Computed values

Q: What does r2SCAN meta-GGA give for a neutral Te vacancy in tetragonal SnTe2 (tin telluride) in I41/amd (supercell of 24 atoms, under tin-rich conditions)?
A: The energy of formation is -0.10 eV.

Q: What does DFT (PBE) give for a neutral Sc vacancy (site 2 of 2) in rhombohedral ordered Sc0.8Ga0.2N in R-3m (relative to the pure elements, supercell of 40 atoms)?
A: The energy of formation is 8.85 eV.

Q: What does MACE-MPA-0 (machine-learned potential) give for a neutral N vacancy in tetragonal Hf2N2O in I4/mmm (relative to the pure elements, supercell of 25 atoms)?
A: The energy of formation is 4.31 eV.

Q: What does r2SCAN meta-GGA give for a neutral Al vacancy (site 2 of 2) in Al2BAs3 in P3m1 (24-atom cell, from the pure elements) (remark: doubtful: it includes the strain energy of another functional's geometry)?
A: The energy of formation is 3.46 eV.

Q: What does DFT (PBEsol) give for a neutral B interstitial in ZrTi4N5 in R-3m (40-atom cell, from the pure elements)?
A: The energy of formation is 4.70 eV.

Q: What does PET-MAD-S 1.6 (machine-learned potential) give for a neutral Al vacancy in RhCuAl2 in P4/mmm (32-atom cell, from the pure elements)?
A: The energy of formation is 1.66 eV.

Q: What does DFT (PBEsol) give for a neutral Sn-on-Cu antisite in tetragonal SnCuPF in P4/mmm (relative to the pure elements, supercell of 32 atoms) (remark: doubtful: it includes the strain energy of another functional's geometry)?
A: The energy of formation is -0.14 eV.

Q: What does SevenNet-0 (machine-learned potential) give for a neutral Sc vacancy in rock-salt ScAs in Fm-3m (32-atom cell, Sc-rich)?
A: The energy of formation is 3.86 eV.